First-principles data

GGA-PBE run on orthorhombic Ag3Sb in Pmm2, -0.5% biaxial strain in the (001) plane finished: density of states N(E) averaged over approximately EF ± 0.2 eV = 0.277 states/eV per atom
GGA-PBE run on monoclinic Pd3Zn3SnGe in Pm, +3.6% biaxial strain in the (001) plane, other dimensions held finished: density of states N(E) averaged over approximately EF ± 0.2 eV = 0.306 states/eV per atom
GGA-PBE run on Co2CS in Pmn21, -1% biaxial strain in the (010) plane finished: density of states N(E) averaged over approximately EF ± 0.2 eV = 0.745 states/eV per atom, strain-induced change in total energy = 2.408 meV/atom, average of the two in-plane principal stresses (tension taken as positive) = -3.366 GPa
DFT-LDA run on rhombohedral ZrAg in R-3m finished: density of states N(E) averaged over approximately EF ± 0.2 eV = 1.085 states/eV per atom, average band velocity magnitude at EF = 3.923 10⁵ m/s